[HSE06] orthorhombic HgSc2HfS6 (Imma, orthorhombic): calculated minimum direct energy gap = 1.61 eV, calculated band gap with SOC = 1.59 eV
[HSEsol] triclinic PbCu15Cd8GaSi7Te32 (P1, triclinic): calculated band gap = 0.2 eV
[r²SCAN+rVV10] trigonal Li5Ta24Se49 (P3m1, trigonal): calculated band gap = 0.0 eV
[r²SCAN] Ni2IrGa3 (Cmmm): net magnetic moment μ = 0.0 μB per atom
[r²SCAN] orthorhombic CaCu2O4 (Ibam, orthorhombic): net magnetic moment μ = 0.0 μB per atom
[r²SCAN+rVV10] La3Zn3As3N2 (P21/m), (032) surface: surface energy γ = 0.8 J/m²
[r²SCAN+rVV10, against HSE06's band edges] PbS (Cmcm), interstitial H: donor level below the CBM = 0.14 eV, E_A − E_V = 1.48 eV, distance of the deepest charge transition level from the closer band edge = 0.14 eV, H⁺ interstitial formation energy at the valence band edge = 0.39 eV
[r²SCAN] MnPt4 (Cmmm): ρ = 18.44 g/cm^3, E_coh = 5.61 eV atom⁻¹, density of states at the Fermi level = 0.715 per eV per atom